Calculated properties

[harmonic transition-state theory on RPBE//rev-vdW-DF2] reaction Al(CH3)3* → Al(CH3)2* + CH3* on Al/Ni-terminated NiAl(110) precovered with 7.5 Cl per nm², simulation cell of 0.94 nm² in the surface plane (remark: the reactant is unbound in this method, so this means little): log10 k_fwd (s⁻¹) at 200 °C = -3.9, log10 k_fwd (s⁻¹) at 300 °C = -1.5, log10 k_fwd (s⁻¹) at 400 °C = 0.3
[harmonic transition-state theory on rev-vdW-DF2] the reaction Al(CH3)3Br* + TiBr3* → Al(CH3)2Br* + Ti(CH3)Br3* on Al-terminated γ-TiAl(110) (remark: this method missed its lab check on barriers; the barrier may be too low, as DFT didn't follow the whole path; only an estimate, as no saddle converged): common logarithm of the rate constant of the forward reaction in s⁻¹ per site, at 200 °C and unit coverages = 10.8, common logarithm of the rate constant of the forward reaction in s⁻¹ per site, at 300 °C and unit coverages = 10.9, common logarithm of the rate constant of the forward reaction in s⁻¹ per site, at 400 °C and unit coverages = 11.0, log10 of the backward rate constant in site⁻¹ s⁻¹ at 300 °C and unit coverages = 5.7